We ran DFT-r2SCAN on Sr$_3$Pt$_{18}$Au$_4$ in R-3m, rhombohedral and found that its heat of formation is -0.4 eV/atom.

When Rb$_2$LiAlF$_6$ in Fm-3m, cubic is calculated with DFT-r2SCAN, the V/N is 13 Å³/atom.

When NaBeAs in P2$_1$3, cubic is calculated with DFT-r2SCAN, the calculated band gap is 1.7 eV.

When LaInTe2 in Amm2 is calculated with DFT-r2SCAN, the electronic contribution to the dielectric constant from r2SCAN is 19.44.

We ran DFT-PBE on RuVSe in F-43m, cubic and found that its heat of formation is -0.1 eV/atom.

When scheelite-type cesium pertechnetate in I4$_1$/a, tetragonal is calculated with DFT-r2SCAN, the V/N is 21 Å³/atom.

When CsPbLaF$_6$ in Cmcm, orthorhombic is calculated with DFT-PBE, the ρ$_{calc}$ is 5.53 g/cc and the atomization energy per atom is 4.88 eV/atom.

We ran DFT-r2SCAN on RbMoReAs2 in Amm2 and found that its heat of formation is -0.4 eV/atom.

When TlNi$_2$Se$_2$ in I4/mmm, tetragonal (non-spin-polarized) is calculated with DFT-r2SCAN, the bulk modulus K is 47 GPa.

We ran r²SCAN+D4 on cyanogen chloride in R3m, rhombohedral and found that its heat of formation is 0.3 eV/atom.

When RbCuO in I4$_1$/amd, tetragonal is calculated with DFT-r2SCAN, the magnetization M is 0.0 μ_B/atom.

When Fe3GaO6 in Pc is calculated with DFT-r2SCAN, the calculated smallest direct gap is 1.65 eV.

We ran DFT-r2SCAN on ThVO$_4$F in Pnma, orthorhombic and found that its magnetization M is 0.0 μ_B/atom.

We ran DFT-r2SCAN on Ba$_2$MnTiO$_6$ in R3m, rhombohedral and found that its largest local moment is 2.46 Bohr magnetons, its saturation magnetization is 0.00 T and its E(lowest non-FM order) − E(FM) is -32 meV per magnetic atom.

We ran DFT-PBE on CsBaBi in P4/nmm, tetragonal and found that its ρ$_{calc}$ is 4.70 g/cc and its atomization energy per atom is 2.41 eV/atom.

We ran r²SCAN+rVV10 on Al3O4F in R-3 and found that its V/N is 9 Å³/atom.

We ran r²SCAN+U on TiVO$_4$ in Pc, monoclinic and found that its ρ$_{calc}$ is 4.47 g/cc and its decomposition energy (negative if stable) is 16 meV per atom.

We ran DFT-r2SCAN on V$_3$ReB$_4$ in Pmm2, orthorhombic and found that its magnetization M is 0.0 μ_B/atom.

When ScIrIn in Pnma, orthorhombic (non-spin-polarized) is calculated with DFT-r2SCAN, the ρ$_{calc}$ is 10.06 g/cc, the atomization energy per atom is 5.24 eV/atom and the Fermi-level density of states is 0.506 per eV per atom.

We ran DFT-r2SCAN on Ba$_3$La$_2$Al$_2$O$_7$(O$_2$)$_2$ in I4mm, tetragonal and found that its V/N is 14 Å³/atom.

We ran G0W0 from r²SCAN on BaMg$_2$Mo$_3$O$_{12}$ in R-3c, rhombohedral and found that its calculated difference between the direct and fundamental G0W0 band gaps without excitonic effects is 0.02 eV.

When ZrMnPt$_2$ in Fm-3m, cubic is calculated with DFT-r2SCAN, the ρ$_{calc}$ is 13.06 g/cc, the decomposition energy (negative if stable) is 94 meV per atom, the atomization energy per atom is 5.96 eV/atom and the Fermi-level density of states is 0.58 per eV per atom.

We ran DFT-r2SCAN on YCuO3 in R3m and found that its magnetization M is 0.0 μ_B/atom.

When TiVW2C4 in P-3m1 is calculated with DFT-r2SCAN, the magnetization M is 0.1 μ_B/atom.

When copper(II) fluoride in Pbcn, orthorhombic is calculated with r²SCAN+D4, the magnetization M is 0.0 μ_B/atom.

We ran DFT-PBE on La$_3$Mn$_2$As$_2$F$_7$ in Imm2, orthorhombic and found that its largest local moment is 3.52 Bohr magnetons, its saturation magnetization is 0.00 T and its E(lowest non-FM order) − E(FM) is -336 meV per magnetic atom.

When TlRaO$_2$Br in P4mm, tetragonal is calculated with r²SCAN+rVV10, the heat of formation is -1.6 eV/atom.

When CsOsTeO$_6$ in P4$_1$22, tetragonal is calculated with HSE06+D3, the largest local moment is 1.23 Bohr magnetons and the saturation magnetization is 0.00 T.

When Ag2ReCl6 in R-3 is calculated with HSE06+D3, the magnetization M is 0.0 μ_B/atom.

When Ba$_2$HfTe$_4$ in Cmmm, orthorhombic is calculated with r²SCAN+rVV10, the magnetization M is 0.0 μ_B/atom.

We ran r²SCAN+rVV10 on ThCCl in P-3m1, trigonal and found that its ρ$_{calc}$ is 7.00 g/cc, its decomposition energy (negative if stable) is 281 meV per atom and its atomization energy per atom is 6.33 eV/atom.

When orthorhombic ScTi₂CuB₅ in Cmcm (NSP calculation) is calculated with DFT-r2SCAN, the shear modulus of elasticity is 179 GPa and the E-modulus is 414 GPa.